Simulation summary

ZrTa4 [I4/m], Nb substituting for Ta, 1 in 20
functional: HSE06 hybrid DFT
substitution energy: -0.07 eV

GaAl5P3Sb3 [Pmm2], V_{Al}⁰ defect (next to 4 P), 24-atom supercell
functional: rev-vdW-DF2
calculated widest gap near the Fermi level: 0.602 eV
calculated gap between filled and empty levels: 0.000 eV

CaGa4O7 [C2/c]
functional: r2SCAN+D3(BJ)-ATM
energy of formation: -2.33 eV per atom

ordered Ga0.6Al0.4P0.4As0.6 [C2], Sn_{Ga} defect (next to 3 As and 1 P), 1-in-9 replacement
functional: r2SCAN meta-GGA
calculated widest gap near the Fermi level: 1.675 eV
calculated gap between filled and empty levels: 0.000 eV